First-principles data

tetragonal NpCuPO (P4/nmm, #129), neutral vacancy on the Np sublattice, 32 atoms per supercell by r2SCAN => density of states within about 0.4 eV of the Fermi level 0.462 states/eV per atom, spin polarisation near the Fermi level 54.37 %, net spin moment of the cell 18.81 μB, largest spin moment on one atom 3.020 μB
Sc2ZrCo3 (P4/mmm), Hf substituting for Sc, 1 in 8 by HSEsol => density of states within about 0.4 eV of the Fermi level 0.358 states/eV per atom, spin polarisation near the Fermi level 26.26 %, net spin moment of the cell 6.311 μB, largest spin moment on one atom 1.511 μB
Rh3Pt (Pm-3m), neutral Rh vacancy, 32-atom cell by r2SCAN => density of states within about 0.4 eV of the Fermi level 1.445 states/eV per atom
CrIr3 (Pm-3m), Ge substituting for Cr, 1 in 8 by PBEsol => density of states within about 0.4 eV of the Fermi level 0.743 states/eV per atom, spin polarisation near the Fermi level 29.14 %, largest spin moment on one atom 1.696 μB
tetragonal MgLaSn (P4/nmm, #129) by r2SCAN => density of states within about 0.4 eV of the Fermi level 0.692 states/eV per atom
tetragonal Pd₁₂AuSn₃ (P4/mmm, #123) by PBEsol => density of states within about 0.4 eV of the Fermi level 0.725 states/eV per atom
Na2AgPbCl6 (R3), F substituting for Cl (site 2 of 2), 1 in 24 by PBEsol => density of states within about 0.4 eV of the Fermi level 0.276 states/eV per atom
tetragonal Ni₄AuAl₃ (P4/mmm, #123), In-for-Al substitution (site 1 of 3), substitution level 1/12 by HSE12s => density of states within about 0.4 eV of the Fermi level 0.343 states/eV per atom
trigonal Mg₅Pd (P31m, #157), Ni-for-Pd substitution, substitution level 1/12 by r2SCAN+rVV10 => density of states within about 0.4 eV of the Fermi level 0.371 states/eV per atom
WCu4 (C2/m) by PBEsol => density of states within about 0.4 eV of the Fermi level 0.458 states/eV per atom
In5AlN5As (P1) by LDA => density of states within about 0.4 eV of the Fermi level 0.072 states/eV per atom
tetragonal Ta₂Se (P4/nmm, #129), Lu-for-Ta substitution (14-fold site), substitution level 1/16 by HSE06+D3(BJ) => density of states within about 0.4 eV of the Fermi level 0.337 states/eV per atom